Computed values

We ran LAK on r2SCAN geometries on the O atom (of those within 4 Å) whose 1s level changes most at an O vacancy holding two H (charge 0) in amorphous InGaZnO4 of low density (4.75 g/cm³) (remark: such values missed their lab check; a learned potential made the glass) and found that its absolute value of C_Q(¹⁷O), averaged over 8 sites is 3.76 MHz, its lowest absolute value of C_Q(¹⁷O) across 8 sites is 2.18 MHz, its maximum absolute nuclear quadrupole coupling constant C_Q of oxygen-17 among 8 sites is 4.90 MHz and its ¹⁷O NQCC (C_Q) magnitude scatter (1σ, N = 8 sites) is 1.06 MHz.